Simulation summary

Q: What does r2SCAN meta-GGA give for tetragonal Ti-Mn-Ru compound Ti<sub>2</sub>MnRu (P4/mmm, no. 123)?
A: The E<sub>form</sub> is -0.48 eV atom⁻¹.